Compound  Symmetry  Case  Method  Remark  Result
4H-silicon carbide  -  C-Mg pair (C_i–Mg_Si), quasi-cubic (k) Si site, total magnetic moment 0 μB for q = +2 and 1 μB for q = +1, metastable configuration for q = +1  HISS  the same atoms are lower as another defect  ΔQ (+2/+1) 1.64 amu^½ Å; maximum ionic displacement between the +2 and +1 charge states 0.20 angstrom
interstitial oxygen near the interface between amorphous ZrO2 and the underlying amorphous Al2O3  -  in a-ZrO2, 5.3 Å from interface 1, nearest neighbours 1 O + 2 Zr (q = +2) and 3 Zr (q = -2)  HSE06  one site in one model; the glass itself may hold the carrier; the defect moves or rebonds away from this site; this method missed its lab check; includes rebonding  ΔQ (+2/+1) 11.6 amu^½ Å
α-alumina  R-3c  H-Ga pair (H_i–Ga_Al), total spin moment of 1 μB in the -2 charge state and 0 μB in the -3 charge state, with a metastable structure in the -3 charge state  HISS  the pair isn't bound at some charges  ΔQ (-2/-3) 1.68 amu^½ Å; maximum ionic displacement between the -2 and -3 charge states 0.13 angstrom
monoclinic zirconia  P2_1/c  substitutional Sr impurity at the Zr site (Sr_Zr), total spin moment of 0 μB in the 0 charge state and 1 μB in the -1 charge state, with a metastable structure in the 0 charge state  HISS  one charge is never the lowest (negative U)  ΔQ (0/-1) 4.15 amu^½ Å; maximum ionic displacement between the 0 and -1 charge states 0.56 angstrom
zincblende zinc selenide  F-43m  H interstitial defect (H_i), total magnetization (μB): 0 for q = +1, 1 for q = 0  r2SCAN  one charge is never the lowest (negative U)  ΔQ (+1/0) 8.03 amu^½ Å; maximum ionic displacement between the +1 and 0 charge states 2.38 angstrom
InGaZnO4  P2/m  Al on Zn's site next to a vacancy of In, with its cations ordered, on the In site with 6 O neighbours at a mean 2.19 Å, net spin 1 μB at charge -1 and 0 μB at charge -2  r2SCAN  -  ΔQ (-1/-2) 1.55 amu^½ Å; maximum ionic displacement between the -1 and -2 charge states 0.09 angstrom
rutile germanium dioxide  -  substitutional Os impurity at the Ge site (Os_Ge), total magnetization (μB): 3 for q = +1, 2 for q = 0  HSE06  the spin is unsure  ΔQ (+1/0) 0.96 amu^½ Å; maximum ionic displacement between the +1 and 0 charge states 0.05 angstrom
monoclinic hafnium oxide  P2_1/c  vacancy-Ba pair (v_O–Ba_Hf), O site with Hf coordination number 3 and average bond distance 2.08 Å, supercell moment 1 μB for charge +1, 0 μB for charge 0  DD-r²SCAN  one charge is never the lowest (negative U)  ΔQ (+1/0) 3.01 amu^½ Å; maximum ionic displacement between the +1 and 0 charge states 0.29 angstrom
antiferrodistortive strontium titanate  -  substitutional Ag impurity at the Ti site (Ag_Ti), total magnetization (μB): 2 for q = -1, 1 for q = -2  r2SCAN  depends on the cell's size; may include a distortion of the host itself  ΔQ (-1/-2) 5.09 amu^½ Å; maximum ionic displacement between the -1 and -2 charge states 0.31 angstrom
Si at the Hf site near the interface of orthorhombic Hf0.5Zr0.5O2(100) on a-SiO2  -  6.3 Å inside o-Hf0.5Zr0.5O2 from interface #1, site with 7 O neighbours  HSE06  one site in one model; involves a charge at which the stack's own anions bond to each other; this method missed its lab check; includes rebonding  ΔQ (+2/0) 9.5 amu^½ Å
diamond cubic Si  Fd-3m  In on Si's site next to Te on Si's site, net spin 0 μB at charge +1 and 1 μB at charge 0  DD-r²SCAN  depends on the cell's size  ΔQ (+1/0) 1.39 amu^½ Å; maximum ionic displacement between the +1 and 0 charge states 0.08 angstrom
anatase TiO2  I41/amd  Cr on Ti's site, net spin 2 μB at charge 0 and 3 μB at charge -1  DD-r²SCAN  -  ΔQ (0/-1) 1.73 amu^½ Å; maximum ionic displacement between the 0 and -1 charge states 0.12 angstrom
wurtzite ZnO  P63mc  Bi on Zn's site, net spin 1 μB at charge +2 and 0 μB at charge +1  HSE06  -  ΔQ (+2/+1) 1.64 amu^½ Å; maximum ionic displacement between the +2 and +1 charge states 0.14 angstrom
Ga DB (Sb_2O back-bonded) near Al2O3/GaSb(001) with Ga termination  -  0.0 Å deep in GaSb, from interface 1 at its cation-terminated top (001) face bordering Al2O3  HSE06  one site in one model; this method failed its lab check on Si and SiC; includes rebonding  ΔQ (+1/-1) 14.3 amu^½ Å
ZB gallium arsenide  -  H-Se pair (H_i–Se_As), total spin moment of 0 μB in the +2 charge state and 1 μB in the +1 charge state, with a metastable structure in the +1 charge state  DD-r²SCAN  one charge is never the lowest (negative U); the pair isn't bound at some charges  ΔQ (+2/+1) 3.01 amu^½ Å; maximum ionic displacement between the +2 and +1 charge states 0.21 angstrom
hexagonal lanthanum oxide  P-3m1  substitutional Sn impurity at the La site (Sn_La), total spin moment of 0 μB in the -1 charge state and 1 μB in the -2 charge state, with a metastable structure in the -1 charge state  HISS  one charge is never the lowest (negative U)  ΔQ (-1/-2) 9.64 amu^½ Å; maximum ionic displacement between the -1 and -2 charge states 0.62 angstrom